Computed values

When RuIr2Co in I4/mmm is calculated with PBEsol (remark: without LO-TO splitting), the top zone-centre optical mode is 254 cm⁻¹. When a neutral Hg interstitial in Ag2HgBr2I2 in P2 (28-atom cell) is calculated with evGW0@r2SCAN, the computed energy gap between occupied and unoccupied states is 2.017 eV. When neutral silver on the copper site (Ag<sub>Cu</sub>) (site 2 of 3) in AgCu<sub>3</sub>Zn<sub>4</sub> intermetallic in P4/mmm, no. 123 (32-site supercell, all Δμ = 0 relative to the elemental phases) is calculated with PBEsol, the E<sub>form</sub> is 0.07 eV. We ran LDA on Pt substituting for Ir in MoIr3 in P63/mmc (1 in 18) (remark: doubtful: it includes the strain energy of another functional's geometry) and found that its substitution energy E<sub>sub</sub> is 0.35 eV. We ran PBEsol on the (11-20) surface plane of La<sub>3</sub>Pd<sub>2</sub>Ag intermetallic in R-3c, no. 167 (7.7 Å thick layer) (remark: doubtful: the cells may differ in a second way, such as a distortion that only some of them made, so their differences needn't come from the stated change) and found that its electronic density of states near the Fermi level (within about 0.2 eV) is 1.076 states/eV per atom. When a neutral Zr vacancy (12-fold site) in Hf3ZrO in P1 (30-atom cell) is calculated with r²SCAN, the mean outward displacement of first-shell atoms from the defect site is 0.000 Å and the greatest distance moved by any host atom is 0.085 Å. We ran HSE06 on ordered Sc<sub>0.875</sub>Al<sub>0.125</sub>N in P2/m, no. 10 and found that its computed largest E<sub>g</sub> near the Fermi energy is 1.090 eV and its computed energy gap between occupied and unoccupied states is 1.090 eV. When a germanium substitutional on selenium (Ge<sub>Se</sub>) (4-fold site) in Bi<sub>2</sub>Se<sub>3</sub>O<sub>10</sub> in C2/c, no. 15 (1-in-6 replacement) is calculated with DD-r2SCANH, the computed largest E<sub>g</sub> near the Fermi energy is 3.402 eV, the computed energy gap between occupied and unoccupied states is 2.065 eV, the net magnetic moment of the simulation cell (spin only) is 2 Bohr magnetons and the largest atomic spin magnetic moment is 0.358 Bohr magnetons. When an arsenic substitutional on silicon (As<sub>Si</sub>) (site 5 of 5) in Sn<sub>4</sub>Ge<sub>3</sub>Si<sub>5</sub> in P3m1, no. 156 (1-in-15 replacement) is calculated with r²SCAN, the length of lattice vector a is 4.170 Å, the unit cell dimension c is 20.44 Å, the average distance from the dopant site to its 4 nearest neighbors is 2.593 Å and the per-atom volume change ΔV/V<sub>0</sub> is 0.774 %. We ran HSE06 on the (10-10) surface plane of strontium nickelate (SrNiO<sub>3</sub>) in P6<sub>3</sub>mc, no. 186 (4.6 Å thick layer) and found that its average nearest-neighbour interatomic distance is 1.982 Å, its film thickness t from the outermost nuclear positions is 2.839 Å and its separation of the closest pair of atoms is 1.853 Å. We ran SOGGA on neutral nitrogen at an interstitial site (N<sub>i</sub>) in Au<sub>5</sub>Cu<sub>3</sub>Sn<sub>8</sub> intermetallic in P3m1, no. 156 (48-site supercell, all Δμ = 0 relative to the elemental phases) (remark: doubtful: it includes the strain energy of another functional's geometry) and found that its E<sub>form</sub> is 1.90 eV. We ran PBEsol on CaPd<sub>4</sub>Bi<sub>2</sub> intermetallic in P4<sub>2</sub>/mnm, no. 136 and found that its C<sub>33</sub> is 165.1 GPa, its C<sub>44</sub> is 32.93 GPa and its Hill-averaged Poisson ratio is 0.393. We ran r²SCAN on a selenium substitutional on tellurium (Se<sub>Te</sub>) in K<sub>2</sub>TeBr<sub>4</sub>I<sub>2</sub> in I4/m, no. 87 (1-in-4 replacement) and found that its length of lattice vector a is 7.590 Å, its unit cell dimension c is 11.48 Å, its average distance from the dopant site to its 6 nearest neighbors is 2.670 Å and its per-atom volume change ΔV/V<sub>0</sub> is -1.520 %. We ran PET-OMAD-S (machine-learned potential) on a neutral Pd-on-Pt antisite in Ba8Pt2Pd3 in C2/m (26-atom cell, from the pure elements) and found that its E<sub>form</sub> is 0.52 eV. When manganese cobalt boride (Mn<sub>2</sub>CoB<sub>2</sub>) in Cmmm, no. 65 is calculated with r²SCAN (remark: doubtful: it includes the strain energy of another functional's geometry), the E<sub>f</sub> is -0.35 eV per atom. We ran mBEEF on the (110) surface plane of Y<sub>2</sub>ZnAl intermetallic in Fm-3m, no. 225 (7.5 Å thick layer) (remark: doubtful) and found that its electronic density of states near the Fermi level (within about 0.2 eV) is 0.692 states/eV per atom.